DFT results

Task: estimate the G0W0@r2SCAN result for stibnite antimony trisulfide (on the r2SCAN+rVV10 structure).
Answer: calculated band gap Eg 1.94 eV
When it is measured, the band gap is 1.7 eV (orthorhombic, 300 K).

Q: What does vdW-DF3-opt2 give for Mg3Sb2 (space group P-3m1)?
A: The calculated band gap Eg is 0.14 eV.
Measurements on it find a band gap of 0.82 eV (hexagonal).

Task: estimate the optB88-vdW result for spinel LiTi2O4 (space group Fd-3m).
Answer: calculated band gap Eg 0.00 eV

Q: What does B3LYP give for Ca₂InNbO₆ (space group #14)?
A: The calculated band gap Eg is 5.26 eV.